First-principles data

Compound; Symmetry; Functional; Result
Pd₃In₂Bi₂; R-3m, #166; r²SCAN+rVV10; computed band gap 0.0 eV
CaZrZn; I4/mmm, #139; r2SCAN; mean atomic volume 25 Å³ per atom
double perovskite Sr₂ErRuO₆; -; r2SCAN; "Pugh ratio (K/G) 2.03; longitudinal sound velocity 6.22 km/s; shear-wave speed cs 3.39 km/s; mean sound speed 3.78 km/s; Debye temperature TD 473 K; minimum lattice thermal conductivity 1.3 W/m·K"
Ca2ZnP2; Cmc21; r2SCAN; "C11 141 GPa; C12 37.1 GPa; C13 32.9 GPa; C22 100 GPa; C23 40.4 GPa; C33 78.1 GPa"
Y₃FeCo₈; R-3m, #166; r2SCAN; net magnetic moment μ 1.1 Bohr magnetons per atom
CsPd(SO4)2; C2/m; r2SCAN; VB1–VB2 splitting in the spin channel of the VBM 0.20 eV
RbTlHgBr₄; P2₁/m, #11; r²SCAN+rVV10; "electron density-of-states effective mass 1.9 m₀; effective density of states in the conduction band at 300 K 6.6e+19 per cm³; splitting between the lowest and second-lowest conduction bands 0.14 eV; mh* 3.4 m₀; hole DOS effective mass 7.0 m₀; Nv at 300 K 4.6e+20 per cm³"
Lu₃Rh₉Sn₃Si₂; P-62m, #189; r2SCAN; K0 175 GPa
Ca₂PdIn; P4/mmm, #123; r2SCAN; computed band gap 0.0 eV
CrTiN2; R-3m; r2SCAN; "⟨V_Bader⟩(Cr) 7.7 Å³; ⟨V_Bader⟩(Ti) 7.6 Å³; ⟨V_Bader⟩(N) 10.7 Å³"
LaNi₄In; F-43m, #216; r2SCAN; "shortest Ni–Ni bond length 2.49 Å; shortest La–Ni bond length 2.96 Å; shortest Ni–In bond length 2.96 Å"
Cu3ReBr2F6; C2/m; HSE06; computed smallest direct gap 0.29 eV